Simulation summary

Within DFT (PBEsol), the (010) surface plane of Cu2Au4Ba3 in C2/m (t_film = 9.2 Å) is found to have a work function Φ of 3.00 eV.

Within vdW-DF3-opt1, the (10-10) surface of LaAg3In2 in P63/mmc (8.3 Å film) is found to have a work function Φ of 4.25 eV.

Within HSE06 hybrid DFT, a two-dimensional crystal of MnAsSe4 is found to have a work function Φ of 5.56 eV.

Within HSE06 hybrid DFT, the (11-20) surface of SrSn2Ge2 in P-3m1 (9.6 Å film) is found to have a work function Φ of 3.80 eV.

The (010) surface of TaW2Mo4 in Cm (7.9 Å film) was studied in r2SCAN meta-GGA, where its work function Φ equals 4.13 eV.

Within optPBE-vdW, a film with its surfaces parallel to the (110) planes of AlCu4 (approximately 12 Å thick, {210} in cubic notation, with platinum replacing the outermost copper) is found to have a work function Φ of 5.02 eV.

Within MVS, a film with its surfaces parallel to the (001) planes of Pt2Fe3 (approximately 9 Å thick, {100} in cubic notation, with ruthenium replacing the outermost iron) (remark: doubtful) is found to have a work function Φ of 4.71 eV.

The (110) surface plane of InNiPdY in F-43m (t_film = 4.6 Å) was studied in N12, where its work function Φ equals 2.84 eV.

The (010) surface plane of TiV2Ag2S6 in C2/m (t_film = 9.9 Å) was studied in r2SCAN meta-GGA, where its work function Φ equals 5.07 eV.

Within HSE06 hybrid DFT, the (11-20) surface of Ca3InO in P63/mmc (10.2 Å film) is found to have a work function Φ of 3.39 eV.

The (11-20) surface plane of WTaTi in P3m1 (t_film = 6.8 Å) was studied in r2SCAN meta-GGA, where its work function Φ equals 4.73 eV.

Within HSE06 hybrid DFT, the (11-20) surface plane of NbHf2TiC4 in R3m (t_film = 8.0 Å) is found to have a work function Φ of 3.65 eV.

Within r2SCAN meta-GGA, the (11-20) surface plane of WSiC2 in R3m (t_film = 4.6 Å) is found to have a work function Φ of 4.62 eV.

The (001) surface plane of SnTe3 in P4/nmm (t_film = 12.9 Å) was studied in MS-PBEl, where its work function Φ equals 4.85 eV.

The (001) surface plane of HfMgSb in P4/nmm (t_film = 7.3 Å) was studied in r2SCAN+SOC, where its work function Φ equals 3.81 eV.

Within HSE06 hybrid DFT, the (11-20) surface plane of AgPdV2S4 in P-3m1 (t_film = 4.7 Å) is found to have a work function Φ of 4.84 eV.